When a C atom (bonded to H and 2 C) of intact adsorbed acetylacetone (enol) on surface-fluorinated (-111)-oriented monoclinic HfO2 (fluorine areal density 18.3 nm⁻²) (surface coverage 0.76 nm⁻²) is calculated with r2SCAN ΔSCF on r2SCAN+rVV10 geometries (remark: not checked against measurements; the surface is metastable, as it has a lower form; a bond of the surface opens), the C 1s core-level shift with respect to the C bound to H and 2 C atoms in gaseous Hacac is 1.83 eV, the initial-state part of the C 1s shift (relative to C bonded to H and 2 C in gaseous Hacac) is 2.83 eV and the final-state (screening) part of the C 1s shift (relative to C bonded to H and 2 C in gaseous Hacac) is -1.00 eV.

We ran r2SCAN + Boltzmann transport with a constant relaxation time on TlTi2C MAX phase (crystal structure from r2SCAN) (remark: this method missed its lab check on Hall coefficients for a constant mean free path; so anisotropic that a polycrystal's value can lie far from the mean) and found that its weak-field ordinary Hall coefficient at 295 K with the magnetic field along the a axis is 0.355 ×10⁻¹⁰ m³/C, its low-field ordinary Hall coefficient RH at 295 K for B ∥ c is 2.26 ×10⁻¹⁰ m³/C and its 295 K ordinary Hall coeff. (low field, avg. over directions, − for electrons, + for holes) is 0.990 ×10⁻¹⁰ m³/C.

We ran DFT-r2SCAN on a Ga atom (bonded to 4 O; to 5 O without the defect; 2.38 Å from the defect) at interstitial H (charge +1; as a hydroxyl; nearest metals Zn at 2.2 Å, Ga at 2.4 Å, Zn at 2.6 Å, Zn at 2.7 Å and In at 2.7 Å) in amorphous InGaZnO4 (cooled at 270 K/ps) (remark: not checked against measurements; a learned potential made the glass; without the cell's charged background, about 0.2 eV higher per unit of positive charge; with the core hole its sign may differ) and found that its initial-state contribution to the Ga 1s binding energy shift from the average over Ga atoms in the defect-free film is -0.20 eV and its initial-state gallium 1s core-electron binding energy minus that of the same atom without the defect is 0.14 eV.

We ran PBEsol + Boltzmann transport with a constant mean free path on Pt5La in P6/mmm (crystal structure from r2SCAN) (remark: not checked against measurements) and found that its three-axis-averaged transverse orbital Δρ/ρ(0) at Bℓ = 100 T nm (ℓ the mean free path) is 3.4 %, its three-axis-averaged transverse orbital Δρ/ρ(0) at Bℓ = 1000 T nm (ℓ the mean free path) is 66 %, its longitudinal Lorentz-force magnetoresistance Δρ/ρ0 (three-axis mean, B × mean free path = 100 T nm) is 1.8 % and its longitudinal Lorentz-force magnetoresistance Δρ/ρ0 (three-axis mean, B × mean free path = 1000 T nm) is 24 %.

When defect complex of an oxygen vacancy and an added chlorine atom near the a-HfO2/a-In2O3 heterointerface (z = 6.5 Å into amorphous In2O3, with z = 0 at interface 1) is calculated with DFT-HSE06 (remark: one site in one model), the total spin moment in charge state +1 is 0.00 μ_B, the minimum bond length at the Cl atom (Cl–In bond), charge state +1 is 2.566 Å and the IAO charge of the Cl atom, charge state +1 is -0.16 e.

We ran RPBE on r2SCAN geometries on an Zn atom dissolved interstitially in amorphous TiN (relaxed from the largest voids, site-averaged) (remark: the same calculation in r2SCAN missed its lab check; a learned potential made the glass; single hops understate the barrier to diffusion) and found that its activation energy of the lowest-barrier elementary jump is 1.33 eV and its insertion energy at the transition state of the easiest hop, with respect to bulk Zn is 2.87 eV.

We ran transition-state theory on rev-vdW-DF2//r2SCAN+rVV10 on the reaction O-H* + Hf(NMe2)4 → O-Hf(NMe2)3* + HNMe2 (Hf(NMe2)4 = tetrakis(dimethylamido)hafnium) at a full inhibitor layer of butanethiol (bound by BuSH → C4H9S* + H*; 0.7 per nm²) on SiO2 (amorphous, dried, strained exposed Si, 1.4 free OH/nm²) (1.45 nm² surface unit cell, gas-phase pressure of 10 Pa) (remark: not checked against measurements; from a constrained structure, not a true saddle; one patch of a glass that a learned potential made; the slab has a lower form; with estimated vibrations) and found that its Arrhenius activation energy of the reaction from the adsorbed state at 250 °C is 0.94 eV, its log k (base 10, k in s⁻¹) for the surface reaction from the adsorbed state at 250 °C is 4.0, its base-10 logarithm of the reverse rate coefficient in s⁻¹ at 250 °C is 2.1 and its log10 of the reactive sticking probability at 250 °C is -4.3.

We ran B2GP-PLYP-D3(BJ)//ωB97X-D3(BJ) on the gas-phase dissociation SiMe3(NC4H8) → SiMe3 + NC4H8 (ligand: pyrrolidino) (remark: not checked against measurements) and found that its 0 K bond dissociation energy is 4.05 eV.